Simulation summary

gas-phase dissociation AlH(NMe2)2 → Al(NMe2)2 + H by PBE0-D3(BJ)//ωB97X-D3(BJ) (remark: not checked against measurements) => bond dissociation energy at 0 K 3.51 eV
I atom loss from gaseous PtI4 to form PtI3 by r2SCAN-D4//ωB97X-D3(BJ) (remark: not checked against measurements) => bond dissociation energy at 0 K 1.37 eV
gas-phase dissociation ZrCl3(NHMe) → ZrCl3 + NHMe by r2SCAN-D4//ωB97X-D3(BJ) (remark: not checked against measurements) => bond dissociation energy at 0 K 3.88 eV
gas-phase dissociation StBu → tBu + S, parent molecule: tert-butanethiyl radical by CCSD(T)//ωB97X-D3(BJ) (remark: not checked against measurements) => bond dissociation energy at 0 K 2.94 eV
gas-phase dissociation InH(OiPr) → InH + OiPr by PBE0-D3(BJ)//ωB97X-D3(BJ) (remark: not checked against measurements) => bond dissociation energy at 0 K 1.85 eV
the gas-phase dissociation Nb(NtBu)H3 → NbH3 + NtBu by PBE0-D3(BJ)//ωB97X-D3(BJ) (remark: not checked against measurements; a structure keeps a stray imaginary mode) => bond dissociation energy at 0 K 5.78 eV
gas-phase dissociation Zn(OH)(acac) → Zn(acac) + OH, acac: acetylacetonato by r2SCAN-D4//ωB97X-D3(BJ) (remark: not checked against measurements) => bond dissociation energy at 0 K 4.07 eV
the gas-phase dissociation CHI → CI + H by ωB97M-V//ωB97X-D3(BJ) (remark: not checked against measurements; a ground state's spin is unsure) => bond dissociation energy at 0 K 3.52 eV
the gas-phase dissociation MoO2Cl2(OMe2) → MoOCl2(OMe2) + O by B2GP-PLYP-D3(BJ)//ωB97X-D3(BJ) (remark: not checked against measurements) => bond dissociation energy at 0 K 6.05 eV
F atom loss from gaseous Mo(SiH3)F5 to form Mo(SiH3)F4 by B2GP-PLYP-D3(BJ)//ωB97X-D3(BJ) (remark: not checked against measurements) => bond dissociation energy at 0 K 3.50 eV
the gas-phase dissociation GeHCl2 → GeHCl + Cl by B2GP-PLYP-D3(BJ)//ωB97X-D3(BJ) (remark: not checked against measurements) => bond dissociation energy at 0 K 2.57 eV
O atom loss from gaseous PtOF2 to form PtF2 by PBE0-D3(BJ)//ωB97X-D3(BJ) (remark: not checked against measurements) => bond dissociation energy at 0 K 2.48 eV
the gas-phase dissociation IrBr(CO) → Ir(CO) + Br by PBE0-D3(BJ)//ωB97X-D3(BJ) (remark: not checked against measurements) => bond dissociation energy at 0 K 2.98 eV
gas-phase dissociation TiCp(NMe2)3 → Ti(NMe2)3 + Cp by ωB97M-V//ωB97X-D3(BJ) (remark: not checked against measurements) => bond dissociation energy at 0 K 3.27 eV
gas-phase dissociation AlH(iPr) → AlH + iPr by ωB97M-V//ωB97X-D3(BJ) (remark: not checked against measurements) => bond dissociation energy at 0 K 1.38 eV
gas-phase dissociation AlH3(NHMe2) → AlH3 + HNMe2 by PBE0-D3(BJ)//ωB97X-D3(BJ) (remark: not checked against measurements) => bond dissociation energy at 0 K 1.37 eV
the gas-phase dissociation BH2(NEt2) → BH2 + NEt2 by PBE0-D3(BJ)//ωB97X-D3(BJ) (remark: not checked against measurements) => bond dissociation energy at 0 K 5.45 eV
cleavage of the Hf(OH)3–OH bond in gas-phase Hf(OH)4 by B2GP-PLYP-D3(BJ)//ωB97X-D3(BJ) (remark: not checked against measurements) => bond dissociation energy at 0 K 5.66 eV
the gas-phase dissociation WCl5(NEtMe) → WCl5 + NEtMe by r2SCAN-D4//ωB97X-D3(BJ) (remark: not checked against measurements) => bond dissociation energy at 0 K 2.22 eV
the gas-phase dissociation IrCl3(NH2) → IrCl2(NH2) + Cl by B2GP-PLYP-D3(BJ)//ωB97X-D3(BJ) (remark: not checked against measurements; spin-contaminated) => bond dissociation energy at 0 K 2.15 eV
gas-phase dissociation Ge(NHMe)(NEtMe) → Ge(NHMe) + NEtMe by r2SCAN-D4//ωB97X-D3(BJ) (remark: not checked against measurements) => bond dissociation energy at 0 K 2.82 eV
H atom loss from gaseous CHF2CN to form CF2CN, parent molecule: difluoroacetonitrile by CCSD(T)//ωB97X-D3(BJ) (remark: not checked against measurements) => bond dissociation energy at 0 K 4.16 eV
gas-phase dissociation AlH(NEt2) → Al(NEt2) + H by ωB97M-V//ωB97X-D3(BJ) (remark: not checked against measurements) => bond dissociation energy at 0 K 1.62 eV
bond breaking in a free ZrS molecule to give neutral Zr and S atoms by PBE0-D3(BJ)//ωB97X-D3(BJ) (remark: not checked against measurements; a ground state's spin is unsure; an atom's spin-orbit lowering may be too small) => bond dissociation energy at 0 K 5.77 eV
gas-phase dissociation InMe2(nPr) → InMe(nPr) + CH3 by r2SCAN-D4//ωB97X-D3(BJ) (remark: not checked against measurements) => bond dissociation energy at 0 K 2.41 eV
the gas-phase dissociation CoCp(OH2) → CoCp + H2O by r2SCAN-D4//ωB97X-D3(BJ) (remark: not checked against measurements) => bond dissociation energy at 0 K 0.96 eV
Cl atom loss from gaseous BCl2I to form BClI by CCSD(T)//ωB97X-D3(BJ) (remark: not checked against measurements) => bond dissociation energy at 0 K 4.95 eV
gas-phase dissociation Hdmpd → (CH3)2CCHCCH2 + CH3, parent molecule: 2,4-dimethyl-1,3-pentadiene by PBE0-D3(BJ)//ωB97X-D3(BJ) (remark: not checked against measurements) => bond dissociation energy at 0 K 3.51 eV
gas-phase dissociation RhCp(N2) → Rh(N2) + Cp by PBE0-D3(BJ)//ωB97X-D3(BJ) (remark: not checked against measurements; a ground state's spin is unsure) => bond dissociation energy at 0 K 3.12 eV
the gas-phase dissociation SnCl(NH2)3 → Sn(NH2)3 + Cl by B2GP-PLYP-D3(BJ)//ωB97X-D3(BJ) (remark: not checked against measurements) => bond dissociation energy at 0 K 3.87 eV
the gas-phase dissociation SiH3(hfac) → SiH3 + hfac, hfac: hexafluoroacetylacetonato by r2SCAN-D4//ωB97X-D3(BJ) (remark: not checked against measurements) => bond dissociation energy at 0 K 3.86 eV
Cl atom loss from gaseous SnOCl2 to form SnOCl by r2SCAN-D4//ωB97X-D3(BJ) (remark: not checked against measurements) => bond dissociation energy at 0 K 2.84 eV